Simulation summary

We ran MACE-MPA-0+D3(BJ) (machine-learned potential) on monoclinic Mo3S4Se2 in No. 8 and found that its bulk modulus B_0 is 81 GPa.

We ran PET-OMat-S (machine-learned potential) on monoclinic PdSi2Ti in No. 11 and found that its bulk modulus B_0 is 138 GPa.

When Hg4S2TeSe in Pm is calculated with MACE-MPA-0 (machine-learned potential), the bulk modulus B_0 is 39 GPa.

When CdSiNSb in P3m1 is calculated with SevenNet-0 (machine-learned potential), the bulk modulus B_0 is 57 GPa.

When HfZrTi2NbN5 in Imm2 is calculated with MACE-MPA-0 (machine-learned potential), the bulk modulus B_0 is 262 GPa.

When orthorhombic O4TiV in No. 63 is calculated with SevenNet-0 (machine-learned potential), the bulk modulus B_0 is 79 GPa.

We ran SevenNet-0 (machine-learned potential) on Zr3Ti2N5 in C2/m and found that its bulk modulus B_0 is 285 GPa.

We ran Tersoff (force field) on zinc-blende SiGe in F-43m and found that its bulk modulus B_0 is 86 GPa.

We ran PBEsol on orthorhombic AlCoPtTi in No. 47 and found that its bulk modulus B_0 is 201 GPa.

When rhombohedral ordered CdS0.25Se0.25Te0.5 in No. 160 is calculated with PBEsol, the bulk modulus B_0 is 47 GPa.

When monoclinic Hf3N4Nb in No. 12 is calculated with SevenNet-0 (machine-learned potential), the bulk modulus B_0 is 306 GPa.

We ran PBEsol on CoCuSn2 in P-3m1 and found that its bulk modulus B_0 is 115 GPa.

When tetragonal ordered Hg0.5Cd0.5Te in No. 115 is calculated with Stillinger-Weber (force field), the bulk modulus B_0 is 42 GPa.

Measurements on Al4O8Si (mullite, Pbam) find a bulk modulus of 167.5 GPa (single crystal, 298 K, derived from single-crystal elastic constants, resonant ultrasound spectroscopy). When monoclinic Al4O8Si in No. 12 is calculated with MACE-MPA-0 (machine-learned potential), the bulk modulus B_0 is 187 GPa.

When orthorhombic N6Nb3Ta2Zr in No. 38 is calculated with PET-OMat-S (machine-learned potential), the bulk modulus B_0 is 314 GPa.

When monoclinic ordered Sb2S1.5Te1.5 in No. 12 is calculated with PET-OMAD-S (machine-learned potential), the bulk modulus B_0 is 27 GPa.

We ran MACE-MPA-0 (machine-learned potential) on CoIrSi2 in Pmn21 (remark: doubtful: it relaxed to a cell whose proportions differ from the given one's by over 8%) and found that its bulk modulus B_0 is 188 GPa.

As measured, CsI (Pm-3m) has a bulk modulus of 12.5 GPa (isothermal, piston-cylinder compression). We ran PET-OMat-S (machine-learned potential) on CsI in Fm-3m and found that its bulk modulus B_0 is 8 GPa.

We ran r2SCAN on AlIn3P4 in P-43m and found that its bulk modulus B_0 is 74 GPa.

When monoclinic ordered Cd0.5Zn0.5Se0.75Te0.25 in No. 8 is calculated with PET-OMAD-S (machine-learned potential), the bulk modulus B_0 is 51 GPa.

We ran PBE on tetragonal ordered HgTe0.5Se0.5 in No. 115 and found that its bulk modulus B_0 is 37 GPa.

When tetragonal ordered Ca3Sn0.5Ge0.5O in No. 123 is calculated with SevenNet-0 (machine-learned potential), the bulk modulus B_0 is 56 GPa.

We ran PET-MAD-S 1.6+D3(BJ) (machine-learned potential) on monoclinic BiSbTe3 in No. 8 and found that its bulk modulus B_0 is 28 GPa.

When monoclinic O8ScTa2Y in No. 3 is calculated with PBEsol, the bulk modulus B_0 is 133 GPa.